First-principles data

We ran r²SCAN on SrLaPdAu in Amm2 and found that its partial DOS of Sr 4d states at E<sub>F</sub> per eV and Sr atom is 0.53, its partial DOS of La 5d states at E<sub>F</sub> per eV and La atom is 1.26, its partial DOS of La 4f states at E<sub>F</sub> per eV and La atom is 0.10, its partial DOS of Pd 4d states at E<sub>F</sub> per eV and Pd atom is 0.10 and its partial DOS of Au 5d states at E<sub>F</sub> per eV and Au atom is 0.047.
When AgTa<sub>4</sub>S<sub>8</sub> in Pm is calculated with r2SCAN+rVV10, the partial DOS of Ag 4d states at E<sub>F</sub> per eV and Ag atom is 0.050, the partial DOS of Ta 5d states at E<sub>F</sub> per eV and Ta atom is 0.88 and the partial DOS of S 3p states at E<sub>F</sub> per eV and S atom is 0.13.